At the r²SCAN+rVV10 level, a Zr adatom on bare GaN(10$\bar{1}$0) (remark: this method missed its lab check on metal adatoms; the adatom is metastable, as it's lower once it enters or rearranges the surface) shows an adsorption energy from the free atom (negative if bound) of -5.425 eV. According to r²SCAN+rVV10, the ligand transfer F* + B(CH3)3 → CH3* + BF(CH3)2, which hands CH3 to a top Al atom (originally bonded to 5 F) on AlF$_{3}$ (amorphous) (in-plane supercell area: 1.39 nm2) (remark: one site of one small amorphous model) has a length of the new C-Al bond in the product of 1.92 Å.